Computed values

| formula | system | method | remark | initial-state In 1s core-level binding energy shift relative to the In average in the defect-free film [eV] | initial-state contribution to the In 1s binding energy shift, referenced to the same atom with no defect present [eV] |
|---|---|---|---|---|---|
| amorphous InGaZnO4 (cooled at 270 K/ps) | In atom (bonded to 6 O; 3.70 Å from the defect) at an O vacancy holding two H (charge +2; as one H on metal and a hydroxyl; the missing O was bonded to 2 In, 1 Ga and 1 Zn; nearest metals Ga at 1.7 Å, Zn at 2.2 Å, In at 2.3 Å, In at 2.3 Å and In at 3.7 Å) | r²SCAN | not checked against measurements; a learned potential made the glass; without the cell's charged background, about 0.2 eV higher per unit of positive charge; with the core hole its sign may differ | 0.16 | 0.34 |